Sn4SSe2Te (Pmmm) was studied in PBEsol, where its formation energy equals -0.39 eV per atom.
Within r2SCAN, CuAlSSe (Cc, #9) is found to have a formation energy of -0.87 eV per atom.
Within PBE, NiSi (Fm-3m) is found to have a formation energy of 0.01 eV per atom. In experiments on NiSi (Pnma), the formation enthalpy is -20.5 kcal/mol (298 K).
Within r2SCAN, PdCo3 (Pm-3m) (remark: doubtful: it includes the strain energy of another functional's geometry) is found to have a formation energy of 0.02 eV per atom.
YLuO3 (P3m1, #156) was studied in PBEsol, where its formation energy equals -3.70 eV per atom.
CdZn5Se6 (P3m1) was studied in PBEsol, where its formation energy equals -0.63 eV per atom.
Within PBE, HfZrCrN3 (I4mm) (remark: doubtful: it includes the strain energy of another functional's geometry) is found to have a formation energy of -1.30 eV per atom.
Within PET-OMat-S+D3(BJ) (machine-learned potential), PbCdI4 (P3m1, #156) is found to have a formation energy of -0.90 eV per atom.